DFT results

Rb2NiMnS4 [Fddd] / r2SCAN+rVV10 / Vzz at the S nucleus -6.55 ×10²¹ V/m² / quadrupole asymmetry parameter for sulfur 0.26 / magnitude of the S quadrupole coupling constant 11.0 MHz / highest zero-field quadrupole resonance frequency of the S nuclei 5.55 MHz
Y-Co-In compound Y5Co5In [Cmcm] / r2SCAN / Vzz at the In nucleus 13.6 ×10²¹ V/m² / quadrupole asymmetry parameter for indium 0.27 / magnitude of the In quadrupole coupling constant 255 MHz / highest zero-field quadrupole resonance frequency of the In nuclei 42.2 MHz
CsAgF2 [Cmcm] / r2SCAN / Vzz at the Cs nucleus 3.02 ×10²¹ V/m² / quadrupole asymmetry parameter for cesium 0.25 / magnitude of the Cs quadrupole coupling constant 0.251 MHz / highest zero-field quadrupole resonance frequency of the Cs nuclei 0.053 MHz / Vzz at the Ag nucleus 5.93 ×10²¹ V/m² / quadrupole asymmetry parameter for silver 0.69
Tl2Y2HfSe6 (thallium yttrium hafnium selenide) [C2/m] / r2SCAN+rVV10 / Vzz at the Tl nucleus -7.10 ×10²¹ V/m² / quadrupole asymmetry parameter for thallium 0.04 / Vzz at the Y nucleus 0.74 ×10²¹ V/m² / quadrupole asymmetry parameter for yttrium 0.25 / Vzz at the Hf nucleus -2.78 ×10²¹ V/m² / quadrupole asymmetry parameter for hafnium 0.49
ordered SrIn0.8Ga0.2 [P4/mmm] / r2SCAN / Vzz at the Ga nucleus 1.10 ×10²¹ V/m² / quadrupole asymmetry parameter for gallium 0.00 / magnitude of the Ga quadrupole coupling constant 4.56 MHz / highest zero-field quadrupole resonance frequency of the Ga nuclei 2.28 MHz
PbCoHBP2O9 [P-1] / r2SCAN+U / Vzz at the H nucleus 4.23 ×10²¹ V/m² / quadrupole asymmetry parameter for hydrogen 0.11 / magnitude of the H quadrupole coupling constant 0.292 MHz / highest zero-field quadrupole resonance frequency of the H nuclei 0.227 MHz / Vzz at the B nucleus 0.47 ×10²¹ V/m² / quadrupole asymmetry parameter for boron 0.68
Ba2BiCu3O6 (barium bismuth copper oxide) [P4/mmm] / r2SCAN+U / Vzz at the Ba nucleus 14.0 ×10²¹ V/m² / quadrupole asymmetry parameter for barium 0.00 / magnitude of the Ba quadrupole coupling constant 80.1 MHz / highest zero-field quadrupole resonance frequency of the Ba nuclei 40.0 MHz / Vzz at the Bi nucleus -5.20 ×10²¹ V/m² / quadrupole asymmetry parameter for bismuth 0.00
Sr5Ge2Sb2 [Cmce] / r2SCAN+rVV10 / Vzz at the Ge nucleus 1.19 ×10²¹ V/m² / quadrupole asymmetry parameter for germanium 0.53 / magnitude of the Ge quadrupole coupling constant 5.66 MHz / highest zero-field quadrupole resonance frequency of the Ge nuclei 0.921 MHz / Vzz at the Sb nucleus 2.32 ×10²¹ V/m² / quadrupole asymmetry parameter for antimony 0.98
Li4ScSbO6 [C2] / r2SCAN / Vzz at the Sc nucleus 1.72 ×10²¹ V/m² / quadrupole asymmetry parameter for scandium 0.13 / magnitude of the Sc quadrupole coupling constant 9.14 MHz / highest zero-field quadrupole resonance frequency of the Sc nuclei 1.96 MHz / Vzz at the Sb nucleus -1.25 ×10²¹ V/m² / quadrupole asymmetry parameter for antimony 0.71
Ag4SiP8 [I4_1/a] / r2SCAN / Vzz at the Ag nucleus 6.85 ×10²¹ V/m² / quadrupole asymmetry parameter for silver 0.36 / Vzz at the Si nucleus 0.187 ×10²¹ V/m² / quadrupole asymmetry parameter for silicon 0.00
Sr4LaFe4CrO15 [Cm] / r2SCAN+U / Vzz at the La nucleus -2.40 ×10²¹ V/m² / quadrupole asymmetry parameter for lanthanum 0.31 / magnitude of the La quadrupole coupling constant 12.0 MHz / highest zero-field quadrupole resonance frequency of the La nuclei 2.54 MHz / Vzz at the Cr nucleus 14.6 ×10²¹ V/m² / quadrupole asymmetry parameter for chromium 0.03
Mg-Nb-Ga compound Mg14NbGa [Amm2] / r2SCAN / Vzz at the Nb nucleus 1.42 ×10²¹ V/m² / quadrupole asymmetry parameter for niobium 0.28 / magnitude of the Nb quadrupole coupling constant 11.0 MHz / highest zero-field quadrupole resonance frequency of the Nb nuclei 1.82 MHz / Vzz at the Ga nucleus -7.49 ×10²¹ V/m² / quadrupole asymmetry parameter for gallium 0.06
Ba-Mg-In compound BaMg3In3 [Pmmn] / r2SCAN / Vzz at the Ba nucleus 3.74 ×10²¹ V/m² / quadrupole asymmetry parameter for barium 0.17 / magnitude of the Ba quadrupole coupling constant 21.3 MHz / highest zero-field quadrupole resonance frequency of the Ba nuclei 10.7 MHz
In2Ta2NbSe6 (indium tantalum niobium selenide) [R32] / r2SCAN / Vzz at the Se nucleus 4.54 ×10²¹ V/m² / quadrupole asymmetry parameter for selenium 0.52
EuRhIn [Pnma] / r2SCAN / Vzz at the Eu nucleus 6.06 ×10²¹ V/m² / quadrupole asymmetry parameter for europium 0.13 / magnitude of the Eu quadrupole coupling constant 132 MHz / highest zero-field quadrupole resonance frequency of the Eu nuclei 39.5 MHz / Vzz at the Rh nucleus -5.46 ×10²¹ V/m² / quadrupole asymmetry parameter for rhodium 0.79
SnSiS3 [P21/c] / r2SCAN+rVV10 / Vzz at the Sn nucleus -13.8 ×10²¹ V/m² / quadrupole asymmetry parameter for tin 0.06 / Vzz at the Si nucleus 1.34 ×10²¹ V/m² / quadrupole asymmetry parameter for silicon 0.79